DFT results

| crystal | space group | case | functional | typical nearest-neighbor distance d(Rh–Rh) [angstrom] | typical dNN(Rh→Cu) [angstrom] | typical nearest-neighbor distance d(Cu–Cu) [angstrom] |
|---|---|---|---|---|---|---|
| cubic copper (Cu) | Fm-3m | rhodium atoms randomly occupying copper lattice sites, 2.9 defects per 100 lattice sites | PBEsol | 3.95 | 2.54 | 2.51 |